DFT results

Calculations on Li2Mo3Ir15 (space group Cmmm) with r²SCAN yield a reflectance at 58.4 nm by TDDFT of 31.6 %, a reflectance at 30.4 nm by TDDFT of 2.38 %, a depth of absorption at 58.4 nm by TDDFT of 3.8 nm and a depth of absorption at 30.4 nm by TDDFT of 10.8 nm.

With r²SCAN, we obtain for orthorhombic W2ReB12 (space group Cmcm) a reflectance at 58.4 nm by TDDFT of 44.3 %, a reflectance at 30.4 nm by TDDFT of 0.68 %, a depth of absorption at 58.4 nm by TDDFT of 5.9 nm and a depth of absorption at 30.4 nm by TDDFT of 34.1 nm.